Simulation summary

Calculations on the gas-phase reaction SiH3(NCO) → SiH2 + HNCO with PBE0-D3(BJ) yield a size of the imaginary frequency along the reaction coordinate at the transition state of 1146 cm^-1, a TS Si-H bond distance (cleaving bond) of 1.688 Å, a TS Si-N bond distance (cleaving bond) of 1.986 Å and a N-H distance of the forming bond at the TS of 1.222 Å. Calculations on the gas-phase reaction Mo(NMe2)6 + NH3 → Mo(NH2)(NMe2)5 + HNMe2 with PBE0-D3(BJ) yield a size of the imaginary frequency along the reaction coordinate at the transition state of 1110 cm^-1, a TS N-H bond distance (cleaving bond) of 1.205 Å, a TS Mo-N bond distance (cleaving bond) of 2.383 Å, a N-H distance of the forming bond at the TS of 1.325 Å and a Mo-N distance of the forming bond at the TS of 2.277 Å. With PBE0-D3(BJ), we obtain for the gas-phase reaction SiF3(NHEt) → SiF3(NH2) + C2H4 a size of the imaginary frequency along the reaction coordinate at the transition state of 2044 cm^-1, a TS C-H bond distance (cleaving bond) of 1.357 Å, a TS N-C bond distance (cleaving bond) of 2.064 Å and a N-H distance of the forming bond at the TS of 1.400 Å. Calculations on the gas-phase reaction Ge(OEt)4 + H2S → Ge(OEt)3(SH) + EtOH with PBE0-D3(BJ) yield a size of the imaginary frequency along the reaction coordinate at the transition state of 813 cm^-1, a TS S-H bond distance (cleaving bond) of 1.627 Å, a TS Ge-O bond distance (cleaving bond) of 1.883 Å, an O-H distance of the forming bond at the TS of 1.202 Å and a Ge-S distance of the forming bond at the TS of 2.731 Å. With PBE0-D3(BJ), we obtain for the gas-phase reaction Sn(NEt2)4 + H2O → Sn(NEt2)3(OH) + HNEt2 a size of the imaginary frequency along the reaction coordinate at the transition state of 966 cm^-1, a TS O-H bond distance (cleaving bond) of 1.198 Å, a TS Sn-N bond distance (cleaving bond) of 2.179 Å, a N-H distance of the forming bond at the TS of 1.289 Å and a Sn-O distance of the forming bond at the TS of 2.377 Å. Calculations on the gas-phase reaction Al(iBu)3 + H2O → Al(iBu)2(OH) + isobutane with PBE0-D3(BJ) yield a size of the imaginary frequency along the reaction coordinate at the transition state of 1164 cm^-1, a TS O-H bond distance (cleaving bond) of 1.168 Å, a TS Al-C bond distance (cleaving bond) of 2.132 Å, a C-H distance of the forming bond at the TS of 1.519 Å and an Al-O distance of the forming bond at the TS of 1.906 Å. Calculations on the gas-phase reaction GaCl2(NiPr2) → GaHCl2 + iPrN=CMe2 with PBE0-D3(BJ) yield a size of the imaginary frequency along the reaction coordinate at the transition state of 753 cm^-1, a TS C-H bond distance (cleaving bond) of 1.623 Å, a TS Ga-N bond distance (cleaving bond) of 1.949 Å and a Ga-H distance of the forming bond at the TS of 1.687 Å. With PBE0-D3(BJ), we obtain for the gas-phase reaction Al(N(CH3)2)2(iPr-amd) → Al(CH3CH(CH2)NC(CH3)NCH(CH3)CH3)(N(CH3)2) + HN(CH3)2 (iPr-amd: N,N'-diisopropylacetamidinate) a size of the transition state's single imaginary frequency of 849 cm^-1, a stretched C-H bond length in the TS geometry (bond breaking) of 1.66 Å, a stretched Al-N bond length in the TS geometry (bond breaking) of 1.961 Å and a length of the forming N-H bond in the transition state of 1.173 Å.